{"formula": "an isolated pair of neutral Kr and Ru atoms", "case": "lowest electronic state found, spin-unrestricted", "xc": "scalar-relativistic Hartree-Fock", "remark": "unlike r2SCAN's", "Nα − Nβ at R = 0.3 Å": 2, "Nα − Nβ at R = 0.4 Å": 0.00, "Nα − Nβ at R = 2 Å": 4, "Nα − Nβ at R = 2.2 Å": 4}
{"formula": "an isolated pair of neutral Ar and Xe atoms", "case": "lowest electronic state found, spin-unrestricted", "xc": "scalar-relativistic ωB97M-V", "remark": "unlike r2SCAN's", "Nα − Nβ at R = 1.3 Å": 0.00}
{"formula": "neutral Ge atom interacting with a neutral In atom in vacuum", "case": "lowest electronic state found, unrestricted calculation", "xc": "scalar-relativistic MP2", "remark": "unlike r2SCAN's", "Nα − Nβ at R = 2 Å": 1}
{"formula": "neutral Al atom interacting with a neutral Re atom in vacuum", "case": "lowest electronic state found, unrestricted calculation", "xc": "scalar-relativistic CCSD(T)", "remark": "unlike r2SCAN's", "Nα − Nβ at R = 0.9 Å": 2}
{"formula": "neutral Li atom interacting with a neutral Bi atom in vacuum", "case": "lowest electronic state found, unrestricted calculation", "xc": "scalar-relativistic r²SCAN", "Nα − Nβ at R = 1.5 Å": 0.00, "Nα − Nβ at R = 1.6 Å": 2, "Nα − Nβ at R = 1.8 Å": 2, "Nα − Nβ at R = 2 Å": 2, "Nα − Nβ at R = 2.2 Å": 2, "Nα − Nβ at R = 2.4 Å": 2}
{"formula": "neutral Ne atom interacting with a neutral In atom in vacuum", "case": "lowest electronic state found, unrestricted calculation", "xc": "scalar-relativistic r²SCAN", "Nα − Nβ at R = 0.5 Å": 1, "Nα − Nβ at R = 0.6 Å": 1, "Nα − Nβ at R = 0.7 Å": 1, "Nα − Nβ at R = 0.8 Å": 1, "Nα − Nβ at R = 0.9 Å": 3, "Nα − Nβ at R = 1 Å": 3}
{"formula": "an isolated pair of neutral Te and Xe atoms", "case": "lowest electronic state found, spin-unrestricted", "xc": "scalar-relativistic ωB97M-V", "remark": "unlike r2SCAN's", "Nα − Nβ at R = 0.6 Å": 2, "Nα − Nβ at R = 0.9 Å": 2}
{"formula": "neutral Mo atom interacting with a neutral Ag atom in vacuum", "case": "lowest electronic state found, unrestricted calculation", "xc": "scalar-relativistic ωB97M-V", "remark": "unlike r2SCAN's", "Nα − Nβ at R = 0.3 Å": 1, "Nα − Nβ at R = 1.2 Å": 1, "Nα − Nβ at R = 1.3 Å": 1, "Nα − Nβ at R = 1.4 Å": 1, "Nα − Nβ at R = 1.5 Å": 3}
{"formula": "neutral Cs atom interacting with a neutral Bi atom in vacuum", "case": "lowest electronic state found, unrestricted calculation", "xc": "scalar-relativistic r²SCAN", "Nα − Nβ at R = 0.4 Å": 0.00, "Nα − Nβ at R = 0.45 Å": 0.00, "Nα − Nβ at R = 0.5 Å": 0.00, "Nα − Nβ at R = 0.6 Å": 0.00, "Nα − Nβ at R = 0.8 Å": 2, "Nα − Nβ at R = 0.9 Å": 4}
{"formula": "neutral Kr atom interacting with a neutral Xe atom in vacuum", "case": "lowest electronic state found, unrestricted calculation", "xc": "scalar-relativistic r²SCAN", "Nα − Nβ at R = 2.2 Å": 0.00, "Nα − Nβ at R = 2.4 Å": 0.00, "Nα − Nβ at R = 2.6 Å": 0.00, "Nα − Nβ at R = 2.8 Å": 0.00, "Nα − Nβ at R = 3 Å": 0.00, "Nα − Nβ at R = 3.25 Å": 0.00}
{"formula": "an isolated pair of neutral O and S atoms", "case": "lowest electronic state found, spin-unrestricted", "xc": "scalar-relativistic Hartree-Fock", "remark": "unlike r2SCAN's", "Nα − Nβ at R = 0.125 Å": 2, "Nα − Nβ at R = 0.15 Å": 2}
{"formula": "neutral Mg atom interacting with a neutral Ar atom in vacuum", "case": "lowest electronic state found, unrestricted calculation", "xc": "scalar-relativistic CCSD(T)", "remark": "unlike r2SCAN's", "Nα − Nβ at R = 0.4 Å": 2, "Nα − Nβ at R = 0.6 Å": 0.00}
{"formula": "neutral Sb atom interacting with a neutral Te atom in vacuum", "case": "lowest electronic state found, unrestricted calculation", "xc": "scalar-relativistic r²SCAN", "Nα − Nβ at R = 1.4 Å": 1, "Nα − Nβ at R = 1.5 Å": 1, "Nα − Nβ at R = 1.6 Å": 1, "Nα − Nβ at R = 1.8 Å": 1, "Nα − Nβ at R = 2 Å": 1, "Nα − Nβ at R = 2.2 Å": 1}
{"formula": "an isolated pair of neutral Na and K atoms", "case": "lowest electronic state found, spin-unrestricted", "xc": "scalar-relativistic r²SCAN", "Nα − Nβ at R = 2.8 Å": 0.00}
{"formula": "neutral Ti atom interacting with a neutral Re atom in vacuum", "case": "lowest electronic state found, unrestricted calculation", "xc": "scalar-relativistic PBE0", "remark": "unlike r2SCAN's", "Nα − Nβ at R = 0.35 Å": 1}
{"formula": "an isolated pair of neutral Kr and Te atoms", "case": "lowest electronic state found, spin-unrestricted", "xc": "scalar-relativistic r²SCAN", "Nα − Nβ at R = 1.3 Å": 0.00, "Nα − Nβ at R = 1.4 Å": 0.00, "Nα − Nβ at R = 1.5 Å": 0.00, "Nα − Nβ at R = 1.6 Å": 0.00, "Nα − Nβ at R = 1.8 Å": 0.00, "Nα − Nβ at R = 2 Å": 0.00}